Computed values

When Bi1 Ca3 H3 Sb2 Zn3 (#146) is calculated with PET-MAD-S 1.6+D3(BJ) (machine-learned potential), the enthalpy of formation is -0.62 eV atom⁻¹. We ran r²SCAN+D3(BJ)-ATM on BNT (NaBiTi2O6) (#12) and found that its enthalpy of formation is -2.59 eV atom⁻¹. When Ti6GaN (R-3) is calculated with MACE-MPA-0 (machine-learned potential), the enthalpy of formation is -0.61 eV atom⁻¹. When As1 Cu2 Mg2 P1 (#74) is calculated with PBEsol, the enthalpy of formation is -0.40 eV atom⁻¹. When nickel metasilicate (NiSiO3) (#148) is calculated with r²SCAN+rVV10, the enthalpy of formation is -2.25 eV atom⁻¹. When Al1 Ga1 Na2 S4 (#82) is calculated with r²SCAN, the enthalpy of formation is -1.30 eV atom⁻¹. When Nb2 S5 (#12) is calculated with MACE-MPA-0 (machine-learned potential) (remark: doubtful: it relaxed to a cell whose proportions differ from the given one's by over 8%), the enthalpy of formation is -0.59 eV atom⁻¹. When Al4 Ta1 Y1 (#216) is calculated with PET-MAD-S 1.6 (machine-learned potential), the enthalpy of formation is -0.35 eV atom⁻¹. When Al2 S2 Se1 (#109) is calculated with PET-MAD-S 1.6 (machine-learned potential), the enthalpy of formation is -1.19 eV atom⁻¹. We ran AM05 on Ga1 Mg1 Zn1 (#216) and found that its enthalpy of formation is -0.03 eV atom⁻¹. When As2 Cu1 Ge1 (#122) is calculated with PET-OMAD-S (machine-learned potential), the enthalpy of formation is 0.04 eV atom⁻¹. When TaNbPt (Fmmm) is calculated with PBEsol, the enthalpy of formation is -0.42 eV atom⁻¹.